First-principles data

At the PET-OMat-S (machine-learned potential) level, ordered Ta0.4Nb0.6C (space group No. 166) ((0001) plane strained biaxially by -0.5%) shows an atomic volume of 11.3 Å³ per atom.